Computed values

At the DFT (r2SCAN) level, hexagonal SmRh₃Si₂ [P6/mmm] shows an electrons per atom (filled shells, Sm 5d) of 2.0, a band centre from the Fermi level (filled shells, Sm 5d) of -2.88 eV, an electrons per atom (filled shells, Rh 4d) of 8.4, a band centre from the Fermi level (filled shells, Rh 4d) of -3.17 eV, an electrons per atom (filled shells, Si 3p) of 2.7 and a band centre from the Fermi level (filled shells, Si 3p) of -4.29 eV.